Simulation summary

Calculations on α-Bi$_2$O$_3$ with r2SCANh yield a theoretical minimum vertical gap between the valence and conduction bands of 3.66 eV, a density of 9.28 g/cm3 and a decomposition energy (negative if stable) of -41 meV per atom. Experimentally, it has a density of 9.04 g/cm³ (monoclinic). Experimentally, Bi2O3 (β, tetragonal, P-421c) has a band gap of 2.58 eV.